Simulation summary

Compound, System, Method, Remark, Stable charge across the gap of amorphous InGa3Zn2O8 [e]
Sn substituting for Ga near the a-HfO2/a-InGa3Zn2O8 interface, 1.2 Å into the amorphous InGa3Zn2O8 from interface 1, HISS, one site in one model; shallow levels aren't counted; includes a wider rearrangement of the stack, 1
C substituting for Al near the a-Al2O3/a-InGa3Zn2O8 interface, "0.6 Å into the amorphous InGa3Zn2O8 from interface 1, at a site bonded to 5 O", hybrid DFT (HSE06), one site in one model; shallow levels aren't counted, 1